DFT results

- MnCo2Sn (Fm-3m): DFT-PBEsol theoretical E_g 0.00 eV
- Cr2Mn3In (P4/mmm): DFT-PBEsol theoretical E_g 0.00 eV
- bcc Ag: WC theoretical E_g 0.00 eV; vs measured: Ag (phase not stated): band gap = 0 eV (a metal, no gap)
- Cs2Cu2SSe (Amm2): DFT-HSE06 theoretical E_g 2.80 eV